Computed values

With WC, we obtain for Cd4SSeTe2 in Pm (remark: doubtful: the gap is so narrow that the bands may be crossed or inverted) a computed minimum direct band gap of 0.065 eV. Calculations on trigonal Ag₃ClBr₂ in P3̄m1 with HSE06@PBE yield a computed minimum direct band gap of 2.262 eV. With HSE06@PBE, we obtain for KTlH2O2 in Amm2 (at 6 GPa) a computed minimum direct band gap of 2.912 eV. Calculations on monoclinic InScAl₂S₆ in Cm with r²SCAN yield a computed minimum direct band gap of 1.929 eV. With LDA, we obtain for orthorhombic AlGaB₂N₄ in Amm2 (uniaxial strain ε = +1% along [001]) a computed minimum direct band gap of 3.214 eV. With PBE0@PBE, we obtain for AgAuF4 in I4/mcm (-1% biaxial strain in the (001) plane) a computed minimum direct band gap of 3.839 eV. Calculations on Rb3Na2Br5 in I4/mmm (+4.5% biaxial strain in the (001) plane, other dimensions held) with RPBE yield a computed minimum direct band gap of 3.761 eV. Calculations on tetragonal Ca₂H₂ClBr in P4mm (biaxial ε_∥ = -1%, (001) plane) with HSE06 yield a computed minimum direct band gap of 5.184 eV. With GW (G0W0@PBE), we obtain for rhombohedral ScAlO₃ in R3c a computed minimum direct band gap of 7.391 eV. Calculations on Cd2SeTe in P3m1 (+1.5% biaxial strain in the (0001) plane) with PBE yield a computed minimum direct band gap of 0.227 eV. With LDA, we obtain for tetragonal Ba₃O₂S in I4/mmm a computed minimum direct band gap of 1.687 eV. Calculations on CdRh2O4 in I41/amd (on the lattice of MgRh2O4) with HSE06@PBE yield a computed minimum direct band gap of 2.652 eV.